DFT results

## clean ZrN(100) surface after uptake of 14.3 O atoms/nm², removal of one surface atom as ZrO2(g), 0.84 nm² cell
rev-vdW-DF2//r2SCAN+rVV10 results
remark: not checked against measurements; a rebuilt layer, which a real surface needn't reach; an upper bound; the slab may be too thin
E_rem, lowest value among the sites found, any ligands sourced from the surface: 8.27 eV

## a free-standing (100) film of 6 cation layers cut from polar orthorhombic (Pca21) ZrO2, polar axis c, 1×2 cell, bare, doped with 1 Ta for Zr and 1 N for O per 51 Å² cell, dopants in the outermost cation layer
LDA on r2SCAN+rVV10 geometries results
remark: not checked against measurements
solution energy for uptake of monoclinic TaON and release of monoclinic ZrO2: 0.040 eV per Ta
change in the vacuum level difference across the slab relative to the undoped slab (surface closer to the dopants minus surface farther away): -0.26 eV

## InGaZnO4 (P2/m), F_i-Mg_Zn, with its cations ordered, net spin 2 μB at charge +1 and 1 μB at charge 0, in a metastable form at charge 0
DD-r2SCAN results
remark: the same atoms are lower as another defect; the spin is unsure
mass-weighted atomic displacement between the relaxed +1 and 0 charge states: 3.61 amu^½ Å
maximum atomic displacement between charge states +1 and 0: 0.24 Å

## surface of amorphous HfO2, initially bare, where 7.5 O per nm² are each replaced by 2 F, recoil ejection of HfF from the surface, kick along the outward normal to the group HfF as a whole, which has 6 Hf-F bonds to the surface and whose Hf lies 1.82 Å below the highest atom, 1.19 nm² cell at 0 K
RPBE on r2SCAN geometries results
remark: not checked against measurements; a learned potential made the glass
energy cost of removing a neutral HfF group with both fragment and surface held rigid: 19.75 eV

## interstitial hydrogen near the interface between amorphous Al2O3 and bixbyite In2O3(001), 0.9 Å into the bixbyite In2O3 from interface 1, bonded to 1 O at charge +1, bonded to 1 Al + 1 In at charge -1
HSE06 results
remark: one site in one model; includes a wider rearrangement of the stack; its depth differs with its charge; this method missed its lab check
defect effective U parameter centered on charge state 0: -4.44 eV

## wurtzite ZnO (P63mc), Pd_Zn, charge +2, spin 1, about C3v symmetry, nucleus: O with 1 Pd at 2.01 Å and 3 Zn at 2.05 Å, 2.01 Å from the atom with the most spin
r2SCAN on HSE06 geometries results
¹⁷O quadrupolar coupling constant C_Q: -5.37 MHz
spin-up minus spin-down electron count in the atom's Voronoi cell: 0.006 electrons

## the reaction HI* → H* + I* on Ru(0001) precovered with 2.5 acac per nm², 1.59 nm² cell, acac: acetylacetonate
rev-vdW-DF2 results
remark: this method missed its lab check on clean surfaces' barriers; the layer rearranges into a higher form than its reference, and a lower one may exist; a lower path, on which other bonds change too, may exist; any barrier to entering the layer is left out; the saddle is mainly another motion than the bond's breaking
transition-state energy relative to the gas-phase reactant: -0.02 eV

## surface step TiO(CH3CH(CH3)O)* → TiO* + CH3CH(CH3)O* on the N/Ti-terminated TiN(100) surface
optB88-vdW//rev-vdW-DF2 results
remark: the same calculation in rev-vdW-DF2 missed its lab check
activation energy from the adsorbed reactant: 1.86 eV

## regular Si-Si bond near the Si4O5N2/Si(001) interface with an N atom added, 1.0 Å into the Si from interface 1
r²SCAN results
remark: one site in one model; shallow levels aren't counted
energetically favored charge state with E_F at the VBM of silicon: 0.00 e
stable charge q with the Fermi energy at the bottom of the Si conduction band: -1 e

## substitutional Cl at the O site in a-InGaZnO with In:Ga:Zn = 1:1:4, at an O site originally bonded to Zn at 1.91 Å, Zn at 1.92 Å, In at 2.08 Å
HSE06 (relaxed in HSE06) results
remark: a learned potential made the glass; not checked against measurements; one site in one model; one of its charges may have a lower form; includes a lasting rearrangement of the glass
E_CBM - E(-/+): -0.78 eV

## sapphire (Al2O3), Y_Al-Ca_Al, charge 0, spin 1/2, about C1 symmetry, nucleus: Al with 6 O at 1.85 to 1.98 Å, 1.87 Å from the atom with the most spin
HSE06 results
remark: the isotropic part lacks core polarization
²⁷Al isotropic hyperfine coupling constant: -16.0 MHz
²⁷Al anisotropic hyperfine constant b (A∥ = a + 2b): 0.83 MHz

## bare Al(111), ordered monolayer of the phosphonic acid C6H6F9O3P (R-PO(OH)2 → RPO3H* + ½ H2, R = 1H,1H,2H,2H-perfluorohexyl), 2.42 molecules per nm², 1 per cell
optB88-vdW on rev-vdW-DF2 geometries results
remark: this kind of calculation missed its lab check; such changes were mostly too negative; noisy by about 0.05 eV; a thicker slab binds a little more weakly
work-function modification Δϕ due to the coating: -0.67 eV